When trigonal VSe₂ (vanadium diselenide) [P3̄m1, #164] is calculated with vdW-DF-cx (remark: not the ground state; doubtful: it includes the strain energy of another functional's geometry), the formation energy is -0.7 eV/atom.